Computed values

At the r2SCAN level, polar orthorhombic (Pca21) Hf0.5Zr0.5O2 with S on 3.12% of the anion sites (zero external stress, single Hf16Zr16O62S2 SQS cell, lowest-lying free (unconstrained) switching path found, 32-f.u. cell) (remark: not checked against measurements) shows an energy barrier to polarisation reversal, ΔE_b of 37.6 meV per formula unit.
According to HSE06 on r²SCAN+rVV10 geometries, polar orthorhombic (Pca21) ZrO2 with 6.25% Ge on the cation sites, the dopants filling adjacent cation planes in turn, normal to the b axis (unclamped Zr30Ge2O64 supercell, homogeneous polarization inversion that interconverts the polar and nonpolar layers) (remark: not checked against measurements; the path passes a structure below both polar states) has an energy barrier to polarisation reversal, ΔE_b of 5.7 meV per formula unit.
According to HSE06 on r²SCAN+rVV10 geometries, Gd- and Nb-codoped o-HfO2 (Pca2₁), Gd at 3.12% and Nb at 3.12% of the cation sublattice (cell relaxed to zero stress, single Hf30GdNbO64 SQS, all units switched together via the tetragonal structure) (remark: not checked against measurements) has an energy barrier to polarisation reversal, ΔE_b of 67.5 meV per formula unit.
According to LDA, wurtzite-structure AlN containing 16.7 at.% magnesium and 16.7 at.% titanium relative to total cations (zero external stress, single Al32Mg8Ti8N48 SQS cell, lowest-lying free (unconstrained) switching path found, 48-f.u. cell) (remark: not checked against measurements) has an energy barrier to polarisation reversal, ΔE_b of 67.6 meV per formula unit.
According to r2SCAN, polar orthorhombic HfO2 (space group 29) with cation-site Sr at 3.12% and compensating O vacancies on 1.56% of the O sublattice (ε = -2% (biaxial), (111) film, Hf31SrO63 SQS supercell, uniform P reversal, spacer and polar layers trading places) (remark: not checked against measurements) has an energy barrier to polarisation reversal, ΔE_b of 58.6 meV per formula unit, an end-point energy difference of the switching path (final minus initial) at fixed dopant arrangement of 31.2 meV per formula unit and a spontaneous polarisation along c, taken as half the switched charge of 50.4 μC cm⁻².
At the r2SCAN level, polar orthorhombic (Pca21) Hf0.5Zr0.5O2 ((001) film at 0% biaxial strain, one quasi-random Hf16Zr16O64 cell, uniform polarization reversal with the polar and spacer layers swapping roles) (remark: not checked against measurements) shows an energy barrier to polarisation reversal, ΔE_b of 63.1 meV per formula unit and a spontaneous polarisation along c, taken as half the switched charge of 52.0 μC cm⁻².
At the LDA level, polar orthorhombic (Pca21) ZrO2 with Sr on 3.12% of the cation sites and compensating vacancies on 1.56% of the O sites ((001) film at 0% biaxial strain, one quasi-random Zr31SrO63 cell, lowest unconstrained path found for polarization reversal in 32 formula units) (remark: not checked against measurements) shows an energy barrier to polarisation reversal, ΔE_b of 31.7 meV per formula unit.
According to PBEsol, polar orthorhombic Hf0.5Zr0.5O2 (space group 29) with cation-site Yb at 6.25% and compensating O vacancies on 1.56% of the O sublattice (stress-free, one Hf15Zr15Yb2O63 SQS, homogeneous ferroelectric reversal, oxygen shifting across the cation planes via the Pbcm phase) (remark: not checked against measurements) has an energy barrier to polarisation reversal, ΔE_b of 151.7 meV per formula unit, an end-point energy difference of the switching path (final minus initial) at fixed dopant arrangement of 3.0 meV per formula unit and a spontaneous polarisation along c, taken as half the switched charge of 66.3 μC cm⁻².
According to PBEsol, polar orthorhombic (Pca21) HfO2 ((001) film at 0% biaxial strain, uniform polarization reversal with oxygen crossing the cation planes, through Pbcm) (remark: not checked against measurements) has an energy barrier to polarisation reversal, ΔE_b of 172.6 meV per formula unit and a spontaneous polarisation along c, taken as half the switched charge of 67.7 μC cm⁻².
According to LDA, polar orthorhombic (Pca21) Hf0.5Zr0.5O2 with Ti on 6.25% of the cation sites ((001) film at -3% biaxial strain, one quasi-random Hf15Zr15Ti2O64 cell, uniform polarization reversal with oxygen crossing the cation planes, through Pbcm) (remark: not checked against measurements) has an energy barrier to polarisation reversal, ΔE_b of 95.1 meV per formula unit, an end-point energy difference of the switching path (final minus initial) at fixed dopant arrangement of 0.3 meV per formula unit and a spontaneous polarisation along c, taken as half the switched charge of 65.6 μC cm⁻².
At the HSE06 on r²SCAN+rVV10 geometries level, wurtzite AlN doped with Zn on 6.25% of cation sites and charge-compensated by vacancies on 2.08% of the N sites (zero external stress, single Al45Zn3N47 SQS cell, lowest-lying free (unconstrained) switching path found, 48-f.u. cell) (remark: not checked against measurements) shows an energy barrier to polarisation reversal, ΔE_b of 80.2 meV per formula unit.
According to HSE06 on r²SCAN+rVV10 geometries, Sc-doped wurtzite AlN with Sc on 25% of cation sites ((0001) thin film, +1% epitaxial strain, one Al36Sc12N48 SQS supercell, lowest unconstrained path found for ferroelectric switching of 48 f.u.) (remark: not checked against measurements) has an energy barrier to polarisation reversal, ΔE_b of 68.6 meV per formula unit.